{"compound": "Y4As3Te", "space_group": "P63/mmc, No. 194", "method": "r2SCAN+rVV10", "interband ε2 (0.5 eV)": 15, "interband ε2 (0.75 eV)": 28, "interband ε2 (1 eV)": 8.1, "interband ε2 (1.25 eV)": 2.5, "interband ε2 (1.5 eV)": 1.1, "interband ε2 (2 eV)": 5.7}
{"compound": "Rh5Cu intermetallic", "space_group": "P4/mmm, No. 123", "method": "r2SCAN", "interband ε2 (0.5 eV)": 201, "interband ε2 (0.75 eV)": 106, "interband ε2 (1 eV)": 71, "interband ε2 (1.25 eV)": 56, "interband ε2 (1.5 eV)": 45, "interband ε2 (2 eV)": 27}
{"compound": "MgAg7Zn5 intermetallic", "space_group": "Imm2, No. 44", "method": "r2SCAN", "interband ε2 (3 eV)": 5.8, "interband ε2 (5 eV)": 3.0}
{"compound": "BaNi2Sn intermetallic", "space_group": "R-3m, No. 166", "method": "r2SCAN", "interband ε2 (0.5 eV)": 4.6, "interband ε2 (0.75 eV)": 8.4, "interband ε2 (1 eV)": 13, "interband ε2 (1.25 eV)": 13, "interband ε2 (1.5 eV)": 12, "interband ε2 (2 eV)": 14}